Simulation summary

aqueous conversion of [Fe(C4H5NO4)(H2O)3]⁺ (octahedral, sextet, ligand bound by 1 amine N and 2 carboxyl O) to [Fe(C4H6NO4)(OH)(H2O)4]⁺ (octahedral, sextet, ligand bound by 1 carboxyl O, protonated at amine N), balanced by liquid water; ligand, in any protonation state: L-aspartate / r2SCAN-D4/SMD//B3LYP-D4 with no outer waters (remark: not checked against measurements) / Gibbs energy change under standard-state conditions at 25 °C 5.4 kJ mol⁻¹
aqueous conversion of [TiF2(OH)3(H2O)]⁻ (distorted octahedral, singlet) to [TiF2(OH)3]⁻ (trigonal bipyramidal, singlet), water in the balanced reaction taken as liquid / r2SCAN-D4/SMD//B3LYP-D4 with no outer waters (remark: not checked against measurements) / Gibbs energy change under standard-state conditions at 25 °C -12.6 kJ mol⁻¹
the aqueous conversion of [Cu(C3H3O4)(H2O)2] (distorted T-shaped, singlet, ligand bound by 1 carboxyl O, protonated at carboxyl O) to [Cu(C3H3O4)(H2O)3] (tetrahedral, singlet, ligand bound by 1 carboxyl O, protonated at carboxyl O), balanced by liquid water; ligand, in any protonation state: malonate / LC-ωPBE-D3(BJ)/SMD//B3LYP-D4 with no outer waters (remark: not checked against measurements) / Gibbs energy change under standard-state conditions at 25 °C 14.5 kJ mol⁻¹
aqueous conversion of [CeF4(H2O)2]⁻ (distorted octahedral, doublet) to [CeF4(H2O)]⁻ (trigonal bipyramidal, doublet), water in the balanced reaction taken as liquid / LC-ωPBE-D3(BJ)/SMD//B3LYP-D4 with no outer waters (remark: not checked against measurements) / Gibbs energy change under standard-state conditions at 25 °C -12.4 kJ mol⁻¹
the aqueous conversion of [Ru(C2H5O7P2)(H2O)4] (octahedral, doublet, ligand bound by 2 phosphoryl O, protonated at alcohol O and phosphoryl O) to [Ru(C2H5O7P2)(H2O)4] (octahedral, doublet, ligand bound by 1 alcohol O and 1 phosphoryl O, protonated at phosphoryl O ×2), ligand, in any protonation state: 1-hydroxyethane-1,1-diphosphonate / ωB97M-V/SMD//B3LYP-D4 with 12 explicit outer waters and a learned potential's vibrations (remark: not checked against measurements; unsure by about 10 kJ/mol) / Gibbs energy change under standard-state conditions at 25 °C 9.0 kJ mol⁻¹
the aqueous conversion of [Cd(H2PO4)(H2O)5]⁺ (octahedral, singlet, ligand bound by 1 phosphoryl O, protonated at phosphoryl O ×2) to [Cd(H2PO4)(H2O)4]⁺ (octahedral, singlet, ligand bound by 2 phosphoryl O, protonated at phosphoryl O ×2), balanced by liquid water; ligand, in any protonation state: phosphate / r2SCAN-D4/SMD//B3LYP-D4 with no outer waters (remark: not checked against measurements) / Gibbs energy change under standard-state conditions at 25 °C 10.9 kJ mol⁻¹
aqueous conversion of [Cu(NO2)(H2O)3] (roughly tetrahedral, singlet, ligand bound by 1 N) to [Cu(NO2)(H2O)2] (T-shaped, singlet, ligand bound by 1 N), balanced by liquid water; ligand, in any protonation state: nitrite / PBE0-D3(BJ)/SMD//B3LYP-D4 with no outer waters (remark: not checked against measurements) / Gibbs energy change under standard-state conditions at 25 °C -3.2 kJ mol⁻¹
aqueous conversion of [Ce(C3H2O4)(OH)(H2O)6] (dodecahedral, doublet, ligand bound by 1 carboxyl O) to [Ce(C3H2O4)(OH)(H2O)3] (octahedral, doublet, ligand bound by 2 carboxyl O), balanced by liquid water; ligand, in any protonation state: malonate / LC-ωPBE-D3(BJ)/SMD//B3LYP-D4 with no outer waters (remark: not checked against measurements) / Gibbs energy change under standard-state conditions at 25 °C -26.6 kJ mol⁻¹
the aqueous conversion of [Ga(C6H4O2)(H2O)4]⁺ (octahedral, singlet, ligand bound by 2 phenolic O) to [Ga(C6H5O2)(OH)(H2O)4]⁺ (octahedral, singlet, ligand bound by 1 phenolic O, protonated at phenolic O), balanced by liquid water; ligand, in any protonation state: catecholate / LC-ωPBE-D3(BJ)/SMD//B3LYP-D4 with no outer waters (remark: not checked against measurements) / Gibbs energy change under standard-state conditions at 25 °C 34.8 kJ mol⁻¹
aqueous conversion of [In(C3H3NS)(H2O)5]³⁺ (octahedral, singlet, ligand bound by 1 ring N) to [In(C3H3NS)(H2O)6]³⁺ (pentagonal bipyramidal, singlet, ligand bound by 1 ring N), balanced by liquid water; ligand, in any protonation state: thiazole / ωB97M-V/SMD//B3LYP-D4 with no outer waters (remark: not checked against measurements) / Gibbs energy change under standard-state conditions at 25 °C 15.9 kJ mol⁻¹
aqueous conversion of [Bi(CH3N5)(OH)(H2O)5]²⁺ (distorted pentagonal bipyramidal, singlet, ligand bound by 1 ring N, protonated at ring N) to [Bi(CH3N5)(OH)(H2O)3]²⁺ (square pyramidal, singlet, ligand bound by 1 ring N, protonated at ring N), balanced by liquid water; ligand, in any protonation state: 5-aminotetrazolate / r2SCAN-D4/SMD//B3LYP-D4 with no outer waters (remark: not checked against measurements) / Gibbs energy change under standard-state conditions at 25 °C -2.2 kJ mol⁻¹
aqueous conversion of [GeCl(H2O)2]⁺ (trigonal pyramidal, singlet) to [GeCl(H2O)3]⁺ (seesaw, singlet), water in the balanced reaction taken as liquid / ωB97M-V/SMD//B3LYP-D4 with no outer waters (remark: not checked against measurements) / Gibbs energy change under standard-state conditions at 25 °C 4.4 kJ mol⁻¹
aqueous conversion of [Co(C3H5NO2S)(H2O)3] (octahedral, quartet, ligand bound by 1 amine N, 1 carboxyl O and 1 thiol S) to [Co(C3H5NO2S)(H2O)4] (octahedral, quartet, ligand bound by 1 amine N and 1 thiol S), balanced by liquid water; ligand, in any protonation state: L-cysteinate / LC-ωPBE-D3(BJ)/SMD//B3LYP-D4 with no outer waters (remark: not checked against measurements) / Gibbs energy change under standard-state conditions at 25 °C 19.2 kJ mol⁻¹
aqueous conversion of [MoO2(C9H6NO)(OH)(H2O)] (distorted octahedral, singlet, ligand bound by 1 phenolic O and 1 ring N) to [MoO3(C9H7NO)] (tetrahedral, singlet, ligand bound by 1 phenolic O, protonated at ring N), balanced by liquid water; ligand, in any protonation state: 8-hydroxyquinolinate / LC-ωPBE-D3(BJ)/SMD//B3LYP-D4 with no outer waters (remark: not checked against measurements) / Gibbs energy change under standard-state conditions at 25 °C 14.5 kJ mol⁻¹
aqueous conversion of [Bi(C2H8N2)(H2O)5]³⁺ (distorted pentagonal bipyramidal, singlet, ligand bound by 2 amine N) to [Bi(C2H8N2)(H2O)4]³⁺ (octahedral, singlet, ligand bound by 2 amine N), balanced by liquid water; ligand, in any protonation state: ethylenediamine / PBE0-D3(BJ)/SMD//B3LYP-D4 with no outer waters (remark: not checked against measurements) / Gibbs energy change under standard-state conditions at 25 °C 3.6 kJ mol⁻¹
aqueous conversion of [Sb(OH)(H2O)4]²⁺ (distorted square pyramidal, singlet) to [Sb(OH)(H2O)5]²⁺ (pentagonal pyramidal, singlet), water in the balanced reaction taken as liquid / PBE0-D3(BJ)/SMD//B3LYP-D4 with no outer waters (remark: not checked against measurements) / Gibbs energy change under standard-state conditions at 25 °C 0.1 kJ mol⁻¹
aqueous conversion of [Co(C2H4NO2)(H2O)4]⁺ (octahedral, quartet, ligand bound by 1 O on N and 1 carbonyl O, protonated at amide N) to [Co(C2H4NO2)(H2O)5]⁺ (octahedral, quartet, ligand bound by 1 O on N, protonated at amide N), balanced by liquid water; ligand, in any protonation state: acetohydroxamate / ωB97M-V/SMD//B3LYP-D4 with no outer waters (remark: not checked against measurements) / Gibbs energy change under standard-state conditions at 25 °C 27.1 kJ mol⁻¹
the aqueous conversion of [Zr(C2H2O3)(OH)2(H2O)3] (distorted pentagonal bipyramidal, singlet, ligand bound by 1 alcohol O and 1 carboxyl O) to [Zr(C2H3O3)(OH)3(H2O)] (octahedral, singlet, ligand bound by 1 alcohol OH and 1 carboxyl O, protonated at coordinated alcohol O), balanced by liquid water; ligand, in any protonation state: glycolate / LC-ωPBE-D3(BJ)/SMD//B3LYP-D4 with no outer waters (remark: not checked against measurements) / Gibbs energy change under standard-state conditions at 25 °C -17.5 kJ mol⁻¹
aqueous conversion of [Cu(C4H2O4)(H2O)3] (square pyramidal, doublet, ligand bound by 2 carboxyl O) to [Cu(C4H2O4)(H2O)2] (square planar, doublet, ligand bound by 2 carboxyl O), balanced by liquid water; ligand, in any protonation state: maleate / r2SCAN-D4/SMD//B3LYP-D4 with no outer waters (remark: not checked against measurements) / Gibbs energy change under standard-state conditions at 25 °C 7.1 kJ mol⁻¹
aqueous conversion of [Hg(NH2OH)(H2O)5]²⁺ (distorted octahedral, singlet, ligand bound by 1 amine N, protonated at O on N) to [Hg(NH2OH)(H2O)4]²⁺ (trigonal bipyramidal, singlet, ligand bound by 1 amine N, protonated at O on N), balanced by liquid water; ligand, in any protonation state: hydroxylamine / LC-ωPBE-D3(BJ)/SMD//B3LYP-D4 with no outer waters (remark: not checked against measurements) / Gibbs energy change under standard-state conditions at 25 °C 2.1 kJ mol⁻¹
aqueous conversion of [Cu(S2O3)(H2O)3] (square pyramidal, doublet, ligand bound by 1 S and 1 sulfuryl O) to [Cu(S2O3)(H2O)5] (octahedral, doublet, ligand bound by 1 S), balanced by liquid water; ligand, in any protonation state: thiosulfate / PBE0-D3(BJ)/SMD//B3LYP-D4 with no outer waters (remark: not checked against measurements) / Gibbs energy change under standard-state conditions at 25 °C 19.9 kJ mol⁻¹
aqueous conversion of [Al(C2H5O7P2)(OH)(H2O)3]⁻ (octahedral, singlet, ligand bound by 2 phosphoryl O, protonated at alcohol O and phosphoryl O) to [Al(C2H5O7P2)(OH)(H2O)2]⁻ (trigonal bipyramidal, singlet, ligand bound by 2 phosphoryl O, protonated at alcohol O and phosphoryl O), balanced by liquid water; ligand, in any protonation state: 1-hydroxyethane-1,1-diphosphonate / LC-ωPBE-D3(BJ)/SMD//B3LYP-D4 with no outer waters (remark: not checked against measurements) / Gibbs energy change under standard-state conditions at 25 °C 0.3 kJ mol⁻¹
aqueous conversion of [NbOF3(H2O)2] (distorted octahedral, singlet) to [NbOF3(H2O)] (square pyramidal, singlet), water in the balanced reaction taken as liquid / ωB97M-V/SMD//B3LYP-D4 with no outer waters (remark: not checked against measurements) / Gibbs energy change under standard-state conditions at 25 °C 19.1 kJ mol⁻¹
the aqueous conversion of [Sr(H3SiO4)(H2O)6]⁺ (distorted dodecahedral, singlet, ligand bound by 1 O and 1 OH, protonated at O ×2 and coordinated O) to [Sr(H3SiO4)(H2O)6]⁺ (pentagonal bipyramidal, singlet, ligand bound by 1 O, protonated at O ×3), ligand, in any protonation state: silicate / ωB97M-V/SMD//B3LYP-D4 with no outer waters (remark: not checked against measurements) / Gibbs energy change under standard-state conditions at 25 °C 9.2 kJ mol⁻¹